DFT results

We ran DFT-HSE06 on Ta at the Al position (Ta_Al) in corundum (Al2O3) (charge -3, spin 1/2, about C1 symmetry, nucleus: Al with 6 O at 1.72 to 2.02 Å, 3.5 Å from the atom with the most spin) (remark: this charge is never the stable one) and found that its ²⁷Al CQ is -10.5 MHz, its ηQ is 0.30, its integrated spin magnetization in the atom's Voronoi volume is 0.002 electrons, its integrated s spin density inside the atomic PAW sphere is 0.001 electrons and its spin-up minus spin-down p occupation in the atom's PAW sphere is 0.001 electrons.
When the Ti–Ge complex (Ti_Al–Ge_Al) in w-AlN (charge +1, spin 1/2, about Cs symmetry, nucleus: Al with 4 N at 1.87 to 1.90 Å, 2.97 Å from the atom with the most spin, mean of 2 alike) is calculated with PBEsol on HSE06 geometries, the ²⁷Al CQ is 3.58 MHz and the integrated spin magnetization in the atom's Voronoi volume is 0.005 electrons.
We ran DFT-HSE06 on the Cu–Al complex (Cu_i–Al_Hf) in monoclinic HfO2 (charge +3, spin 1/2, about C1 symmetry, nucleus: Al with 6 O at 1.85 to 2.18 Å and 1 Cu at 2.53 Å, part of the defect, 2.96 Å from the atom with the most spin) and found that its ²⁷Al CQ is 5.39 MHz, its ηQ is 0.32, its integrated spin magnetization in the atom's Voronoi volume is -0.003 electrons, its spin-up minus spin-down p occupation in the atom's PAW sphere is -0.001 electrons and its d-projected spin magnetization within the atom's PAW sphere is -0.001 electrons.